melt-quenched amorphous InGaZnO4 (quench rate 270 K/ps), Zn atom (bonded to 4 O at 1.96 to 2.02 Å), sample 1, generated by quenching, no defect introduced
functional: r2SCAN
remark: such values missed their lab check; a learned potential made the glass
⁶⁷Zn quadrupolar coupling constant C_Q: 19.3 MHz
quadrupolar asymmetry parameter ηQ: 0.32